Computed values

Calculations on the reaction O-H* + Hf(NMe2)4 → O-Hf(NMe2)3* + HNMe2 (Hf(NMe2)4 = tetrakis(dimethylamido)hafnium) at a full inhibitor layer of acetic acid (bound by AcOH + OH* → C2H3O2* + H2O; 0.7 per nm²) on methylated amorphous SiO2 (a model of SiOCH), with 2.8 Si-CH3 and 1.4 OH per nm² (1.45 nm² cell) with r²SCAN+rVV10 (remark: not checked against measurements; one patch of a glass that a learned potential made; the slab may have a lower form; the top may be a constrained point on the way into the layer) yield an apparent activation energy relative to the separated reactants of -0.26 eV.
Calculations on the reaction O-[C4H12NSi]* + HfCl4 → O-HfCl3* + [C4H12NSi]Cl at a full inhibitor layer of bis(dimethylamino)dimethylsilane (bound by SiMe2(NMe2)2 + H* → SiC4H12N* + C2H7N; 1.4 per nm²) on OH-covered Cu2O(100) (5.6 bridging OH per nm²), a model for native Cu oxide (1.43 nm² cell) with HSE06-D3(BJ)//r²SCAN+rVV10 (remark: not checked against measurements) yield an apparent activation energy relative to the separated reactants of 0.57 eV, an activation energy from the adsorbed state of 2.27 eV, a reaction energy from the separated reactants to the adsorbed products of -1.03 eV and a ΔE, separated reactants → separated products of -0.05 eV.
With r²SCAN+rVV10, we obtain for the reaction [C6H6N]* + HfCl4 → Cl* + [C6H6N]HfCl3 at a full inhibitor layer of aniline (bound by aniline + OH* → C6H6N* + H2O; 3.8 per nm²) on disordered RuO2 layer on Ru(0001), with 3.8 OH per nm² (a model of ruthenium's native oxide) (1.57 nm² cell) (remark: not checked against measurements; from a constrained structure, not a true saddle; one patch of a glass that a learned potential made; the products lie above the transition state) an apparent activation energy relative to the separated reactants of 0.29 eV.
Calculations on the reaction N-H* + HfI4 → N-HfI3* + HI at a full inhibitor layer of butanal (bound by butanal → C4H8O*; 0.9 per nm²) on amorphous Si3N4 with 4.3 NH2 and 4.3 NH per nm² (1.16 nm² cell) with HSE06-D3(BJ)//r²SCAN+rVV10 (remark: not checked against measurements; its edge-sharing tetrahedra may be unusually reactive; one patch of a glass that a learned potential made; the slab has a lower form) yield an apparent activation energy relative to the separated reactants of -1.81 eV, an activation energy from the adsorbed state of 0.54 eV and a shift of the transition-state energy by the inhibitor, inhibited less uninhibited surface, each at its best site of 0.01 eV.
Calculations on the reaction B-O + H2O → B-OH + H-O of one molecule with one B-O bond in borophosphosilicate glass with three B and two P to 14 Si (modelled as Si28B6P4O75) (at one 1.37 Å bond picked for a low transition state, with the attacked B bonded to 3 O, and the leaving O to 1 B and 1 Si at an angle of 123° to the bond) with rev-vdW-DF2 on r²SCAN+rVV10 geometries (remark: barely checked against measurements; the glass is a bond-switching model; probably about 0.2 eV too low, to judge by coupled cluster on molecules) yield an energy of the transition state with respect to the separated reactants (free molecule and glass) of 0.52 eV and an activation energy Ea from the lowest-energy pre-reaction state at the bond of 1.06 eV.
Calculations on the reaction O-H* + HfCp2Cl2 → O-Hf(C5H5)2Cl* + HCl (HfCp2Cl2 = dichlorobis(cyclopentadienyl)hafnium) at a full inhibitor layer of (dimethylamino)trimethylsilane (bound by SiMe3(NMe2) + H* → SiC3H9* + C2H7N; 2.5 per nm²) on OH-terminated amorphous HfO2 (6.7 OH nm⁻²) (1.19 nm² cell) with HSE06-D3(BJ)//r²SCAN+rVV10 (remark: not checked against measurements; one patch of a glass that a learned potential made) yield an apparent activation energy relative to the separated reactants of 1.02 eV, an activation energy from the adsorbed state of 1.97 eV, a shift of the transition-state energy by the inhibitor, inhibited less uninhibited surface, each at its best site of 1.82 eV and a ΔE, separated reactants → separated products of 1.72 eV.
With r²SCAN+rVV10, we obtain for the reaction [C5H4N]* + HfCp(NMe2)3 → NMe2* + [C5H4N]Hf(C5H5)(NMe2)2* (HfCp(NMe2)3 = (cyclopentadienyl)tris(dimethylamido)hafnium) at a full inhibitor layer of pyridine (bound by pyridine → C5H4N* + ½ H2; 4.7 per nm²), less one molecule per cell, on W (110), bare (1.48 nm² cell) (remark: not checked against measurements; a structure isn't fully relaxed; from a constrained structure, not a true saddle) an apparent activation energy relative to the separated reactants of 1.35 eV and an activation energy from the adsorbed state of 2.49 eV.
Calculations on the reaction [C2H2N3]H* + Ru(EtCp)2 → [C2H2N3]Ru(EtCp)* + EtCpH (Ru(EtCp)2 = bis(ethylcyclopentadienyl)ruthenium) at a full inhibitor layer of 1,2,4-triazole (bound by triazole → C2H3N3*; 3.8 per nm²) on Ru (0001), bare (1.57 nm² cell) with r²SCAN+rVV10 (remark: not checked against measurements) yield an apparent activation energy relative to the separated reactants of 1.88 eV, an activation energy from the adsorbed state of 2.77 eV, a reaction energy from the separated reactants to the adsorbed products of 1.71 eV and a ΔE, separated reactants → separated products of 3.10 eV.
Calculations on the reaction GaCl3 → GaCl2* + Cl* at a full inhibitor layer of (dimethylamino)trimethylsilane (bound by SiMe3(NMe2) → SiC5H14N* + ½ H2; 2.0 per nm²) on Mo (110), bare (1.54 nm² cell) with r²SCAN+rVV10 (remark: not checked against measurements; a lower path may exist; the inhibitors move aside, over an unknown barrier; the top may be a constrained point on the way into the layer) yield an apparent activation energy relative to the separated reactants of -0.21 eV.
With HSE06-D3(BJ)//r²SCAN+rVV10, we obtain for the reaction O-H* + Hf(NMe2)4 → O-Hf(NMe2)3* + HNMe2 (Hf(NMe2)4 = tetrakis(dimethylamido)hafnium) at a full inhibitor layer of acetic acid (bound by AcOH + OH* → C2H3O2* + H2O; 4.1 per nm²), less one molecule per cell, on OH-terminated amorphous TiO2 (4.1 OH nm⁻²) (1.46 nm² cell) (remark: not checked against measurements; from a constrained structure, not a true saddle; one patch of a glass that a learned potential made) an apparent activation energy relative to the separated reactants of -1.34 eV and a shift of the transition-state energy by the inhibitor, inhibited less uninhibited surface, each at its best site of 0.99 eV.
With r²SCAN+rVV10, we obtain for the reaction Ru(EtCp)(dmpd) → Ru(EtCp)* + dmpd* (Ru(EtCp)(dmpd) = (2,4-dimethylpentadienyl)(ethylcyclopentadienyl)ruthenium) at a full inhibitor layer of aniline (bound by aniline → C6H6N* + ½ H2; 4.5 per nm²) on bare TiN(100) (1.78 nm² cell) (remark: not checked against measurements; a surface atom is drawn up, over an unknown barrier; from a constrained structure, not a true saddle; its electronic state is in doubt) an apparent activation energy relative to the separated reactants of 5.85 eV, an activation energy from the adsorbed state of 6.40 eV and a shift of the transition-state energy by the inhibitor, inhibited less uninhibited surface, each at its best site of 5.76 eV.
With r²SCAN+rVV10, we obtain for the reaction O-H* + Hf(NMe2)4 → O-Hf(NMe2)3* + HNMe2 (Hf(NMe2)4 = tetrakis(dimethylamido)hafnium) at a full inhibitor layer of acetic acid (bound by AcOH + OH* → C2H3O2* + H2O; 5.4 per nm²) on amorphous Al2O3 with 7.2 OH per nm² (1.11 nm² cell) (remark: not checked against measurements; one patch of a glass that a learned potential made; the reference layer relaxed to a lower form; the slab has a lower form) an apparent activation energy relative to the separated reactants of 1.08 eV and an activation energy from the adsorbed state of 2.09 eV.